compound & space group & method & bulk modulus K [GPa] \\
\hline
SnV$_2$Nb & Ama2, no. 40 & r2SCAN & 168 \\